{"compound": "ZnSnSSe", "space_group": "P63mc", "system": "-0.5% biaxial strain in the (0001) plane", "method": "r2SCAN+rVV10", "direction-averaged hole mass m_h (harmonic mean) [m₀]": 0.583, "total energy per atom referenced to zero strain [meV per atom]": 0.434, "average in-plane normal stress (+ tensile, − compressive) [GPa]": -0.459}
{"compound": "BePbHgSe3", "space_group": "Cm", "method": "r²SCAN", "direction-averaged hole mass m_h (harmonic mean) [m₀]": 0.716}
{"compound": "rhombohedral MgCd3S2Se2", "space_group": "No. 160", "method": "PBEsol", "direction-averaged hole mass m_h (harmonic mean) [m₀]": 0.281, "Hill-averaged shear modulus G_H [GPa]": 16.28, "Hill Young's modulus E_H [GPa]": 44.46, "C11 [GPa]": 82.25, "C12 [GPa]": 43.89}
{"compound": "orthorhombic Cd2MgS2Se", "space_group": "No. 44", "method": "r²SCAN", "direction-averaged hole mass m_h (harmonic mean) [m₀]": 0.497}
{"compound": "MgCuAgI4", "space_group": "Ama2", "method": "r²SCAN", "direction-averaged hole mass m_h (harmonic mean) [m₀]": 1.041, "energy relative to the ordered I-4 structure [meV per atom]": 7.660}
{"compound": "trigonal PbHgZn2Te4", "space_group": "No. 156", "method": "r²SCAN", "direction-averaged hole mass m_h (harmonic mean) [m₀]": 0.514, "median optical excitation energy [eV]": 3.829}
{"compound": "orthorhombic B8P6SbAs", "space_group": "No. 38", "system": "-1.2% axial strain in the [001] direction", "method": "r²SCAN", "direction-averaged hole mass m_h (harmonic mean) [m₀]": 0.275, "total energy per atom referenced to zero strain [meV per atom]": 1.745, "longitudinal stress in uniaxial tension (+) or compression (−) [GPa]": -3.583}
{"compound": "monoclinic KBrCl6", "space_group": "No. 12", "method": "optB86b-vdW", "remark": "doubtful", "direction-averaged hole mass m_h (harmonic mean) [m₀]": 1.459}
{"compound": "tetragonal Sr2Cu2MgO2Se2", "space_group": "No. 139", "system": "under an applied pressure of 4 GPa", "method": "r²SCAN", "direction-averaged hole mass m_h (harmonic mean) [m₀]": 0.640}
{"compound": "rhombohedral ScGaB2O6", "space_group": "No. 148", "method": "r²SCAN", "direction-averaged hole mass m_h (harmonic mean) [m₀]": 2.094}
{"compound": "Al7P2Bi3Sb2", "space_group": "Cm", "method": "r²SCAN", "direction-averaged hole mass m_h (harmonic mean) [m₀]": 0.244}
{"compound": "triclinic C18H16Cl2N4O2Te2", "space_group": "No. 2", "method": "r2SCAN+D3(BJ)", "direction-averaged hole mass m_h (harmonic mean) [m₀]": 2.203}
{"compound": "triclinic C9H9ClN2O2", "space_group": "No. 2", "system": "(001) plane strained biaxially by +2.4%", "method": "r2SCAN+D3(BJ)", "direction-averaged hole mass m_h (harmonic mean) [m₀]": 2.717, "total energy per atom referenced to zero strain [meV per atom]": 0.542, "average in-plane normal stress (+ tensile, − compressive) [GPa]": 0.374}
{"compound": "BaAl2ZrO6", "space_group": "R32", "method": "MS1", "direction-averaged hole mass m_h (harmonic mean) [m₀]": 1.040}
{"compound": "Sr2Ca2SiGe", "space_group": "Imma", "system": "+3% biaxial strain in the (001) plane", "method": "GLLB-SC", "remark": "doubtful", "direction-averaged hole mass m_h (harmonic mean) [m₀]": 2.014}
{"compound": "monoclinic C6H6INO", "space_group": "No. 4", "system": "under an applied pressure of 0.5 GPa", "method": "GAM", "direction-averaged hole mass m_h (harmonic mean) [m₀]": 1.637}
{"compound": "tetragonal NbF5", "space_group": "No. 85", "system": "under an applied pressure of 4.5 GPa", "method": "rev-vdW-DF2", "remark": "doubtful", "direction-averaged hole mass m_h (harmonic mean) [m₀]": 5.325}
{"compound": "orthorhombic YBO2Se", "space_group": "No. 36", "system": "+2.4% axial strain in the [010] direction", "method": "r²SCAN", "remark": "doubtful", "direction-averaged hole mass m_h (harmonic mean) [m₀]": 0.724}
{"compound": "hexagonal SrTa4O11", "space_group": "No. 182", "system": "under uniaxial strain of +2% in the [1-100] direction, other dimensions fixed", "method": "r²SCAN", "remark": "doubtful", "direction-averaged hole mass m_h (harmonic mean) [m₀]": 1.514}
{"compound": "rhombohedral NaScSSe", "space_group": "No. 160", "method": "TASK", "direction-averaged hole mass m_h (harmonic mean) [m₀]": 0.516}
{"compound": "orthorhombic BaCu2Se2", "space_group": "No. 62", "system": "(001) plane strained biaxially by +1.5%", "method": "PBEsol", "direction-averaged hole mass m_h (harmonic mean) [m₀]": 0.290, "median optical excitation energy [eV]": 3.609, "total energy per atom referenced to zero strain [meV per atom]": 3.087, "average in-plane normal stress (+ tensile, − compressive) [GPa]": 1.617}
{"compound": "cubic SnS2", "space_group": "No. 227", "system": "under +1.2% shear between [001] and [110]", "method": "r²SCAN", "remark": "doubtful", "direction-averaged hole mass m_h (harmonic mean) [m₀]": 0.866}
{"compound": "C22H12S4", "space_group": "P-1", "method": "LDA", "remark": "doubtful", "direction-averaged hole mass m_h (harmonic mean) [m₀]": 4.152}
{"compound": "monoclinic KPbCoH6", "space_group": "No. 8", "method": "MGGAC", "remark": "doubtful", "direction-averaged hole mass m_h (harmonic mean) [m₀]": 1.927}